Simulation summary

formula	symmetry	case	experiment	functional	remark	result
InAlAs2	P3m1	(11-20) surface, 6.2 Å film	-	DFT-r2SCAN	-	surface energy 0.64 J/m2
GeSi<sub>3</sub>O<sub>8</sub>	Cmmm, no. 65	N incorporated on the O sublattice (site 3 of 3), 12.5% N substitution	-	vdW-DF2	-	net spin moment of the cell 1 μB; largest spin moment on one atom 0.814 μB
InBiC3N6	R3c	Sn substituting for Bi, 1 in 4	-	DFT-PBEsol	-	calculated widest gap near the Fermi level 1.316 eV; calculated gap between filled and empty levels 0.082 eV
Ni<sub>3</sub>AgZn<sub>4</sub>	Cmmm, no. 65	(0 1 0) surface, thickness t = 6.0 Å	-	DFT-PBE	-	work function 4.48 eV
Hf<sub>2</sub>InC MAX phase	-	(10-10) surface, thickness t = 5.8 Å	-	DFT-PBE	-	mean distance to the nearest neighbour 2.448 Å; distance between the film's outermost nuclei 7.028 Å; shortest distance between two atoms 2.201 Å
GeSi<sub>11</sub>	P3m1, no. 156	neutral Si vacancy defect (site 3 of 11), Si-rich limit, 48-atom supercell	-	DFT-PBEsol	doubtful	formation energy 3.12 eV
Sc2O3	R-3	-	Sc2O3 (Ia-3): band gap = 5.7 eV	DFT-r2SCAN	-	calculated band gap 4.72 eV
MnFe	P4/mmm, no. 123	(1 1 0) surface, thickness t = 10.3 Å	-	DFT (LDA)	doubtful	density of states within about 0.2 eV of the Fermi level 1.664 states/eV per atom